First-principles data

the reaction Ni(tmeda)Cl2* → Ni(tmeda)Cl* + Cl* on Al/Ni-terminated NiAl(110), tmeda: tetramethylethylenediamine
functional: rev-vdW-DF2
remark: further bonds break past the saddle
transition-state Ni–Cl bond length for the bond being broken: 2.87 Å
magnitude of the TS imaginary frequency with the slab atoms held fixed: 63 cm-1
total net Bader charge of the adsorbed species in the TS geometry: -0.70 e
ΔE_ZPE‡ for the forward reaction: -0.02 eV